Q: What does optB88-vdW give for PtNaPS₄ in I4/mcm, #140?
A: The hole mass (harmonic mean over directions) is 1.517 m_e.

Task: estimate the r2SCAN result for ordered Na₀.₄K₀.₆Br in C2/m, #12.
Answer: calculated smallest direct gap 4.914 eV

Task: estimate the HSE06 result for Ra2Be4AsP3 in Amm2.
Answer: volume 19.1 Å³/atom

Task: estimate the r²SCAN+D3(BJ) result for TaNSe in R-3m (remark: doubtful: the gap is so narrow that the bands may be inverted).
Answer: mean electron effective mass 1.41 m_e

Q: What does r2SCAN give for Mg₄Se₃O₅ in R3, #146?
A: The density is 4.127 g/cm³, the mean distance to the nearest neighbour is 1.896 Å, the lattice constant a is 7.747 Å, the lattice constant c is 9.617 Å, the mean distance from O to its nearest neighbour is 1.749 Å and the mean distance from Se to its nearest neighbour is 1.892 Å.

Q: What does LDA give for RhYC₂ in Amm2, #38 (ε_[010] = -2%, uniaxial)?
A: The calculated band gap is 0.00 eV.

Task: estimate the HISS result for Sr2AuBiO6 in C2/m (+1.6% biaxial strain in the (010) plane).
Answer: calculated smallest direct gap 3.609 eV

Task: estimate the r2SCAN result for sodium hexafluorohafnate in P3̄1m, #162 (remark: doubtful: two programs disagree under PBEsol).
Answer: hole mass (harmonic mean over directions) 2.699 m_e

Task: estimate the GAM result for CuAg₂PSe₄ in I4̄, #82.
Answer: formation energy -0.09 eV/atom

Task: estimate the PBEsol result for Cd₂Mg₂CsAs₃ in Pmmm, #47.
Answer: formation energy -0.46 eV/atom

Task: estimate the r²SCAN+SOC result for ordered Sn₀.₁₂₅Ge₀.₁₂₅Si₀.₇₅ in Pm, #6 (shear strain of +0.75% between the [100] and [001] directions).
Answer: energy relative to the unstrained cell 0.178 meV/atom and shear stress 0.345 GPa

Task: estimate the r²SCAN+D4 result for CdZnSrF₆ in P312, #149 (+2% equibiaxial strain in (0001), other strain components zero).
Answer: calculated smallest direct gap 4.941 eV

Q: What does PBEsol give for ZrKPO₅ in C2/c, #15 (remark: without LO-TO splitting)?
A: The highest zone-center phonon frequency is 1042 cm-1.

Q: What does r²SCAN+D3(BJ)-ATM give for AlCd₂AgTe₄ in I4̄2m, #121 ((001) plane strained biaxially by +3%)?
A: The volume is 33.0 Å³/atom.

Task: estimate the PBEsol result for lithium indium oxide in R3̄m, #166.
Answer: bulk modulus 103 GPa

Q: What does r²SCAN+D3(BJ) give for AuAsS in Cm?
A: The lowest optical phonon at the zone centre (negative if imaginary) is 67.05 cm⁻¹.

Task: estimate the GFN1-xTB (tight binding) result for ordered GaP₀.₇₅As₀.₂₅ in P3m1, #156 ((112̄0) plane strained biaxially by +0.5%).
Answer: energy relative to the unstrained cell 0.475 meV/atom and mean in-plane stress, positive in tension 0.668 GPa

Q: What does r2SCAN give for Fe3PtPd2 in Cmmm?
A: The volume is 13.8 Å³/atom.

Task: estimate the r2SCAN result for Sn₂ZrSr₂BaO₉ in P3m1, #156.
Answer: formation energy -2.84 eV/atom

Q: What does N12 give for Cd₂OSe in P3m1, #156 (pressurized to 1 GPa)?
A: The lowest optical phonon at the zone centre (negative if imaginary) is 28.15 cm⁻¹.

Task: estimate the GW (G0W0 from r²SCAN) result for TiIrZnAl in F-43m.
Answer: calculated smallest direct gap 1.115 eV

Task: estimate the SG4 result for Sn₅Si₇ in Cm, #8 (pressurized to 3 GPa).
Answer: volume 25.5 Å³/atom

Task: estimate the WC result for KSmSe2 in R-3m (at 1.5 GPa).
Answer: net magnetic moment 1.25 μB/atom

Task: estimate the r2SCAN result for Pd2AuIn in P4/mmm.
Answer: formation energy -0.47 eV/atom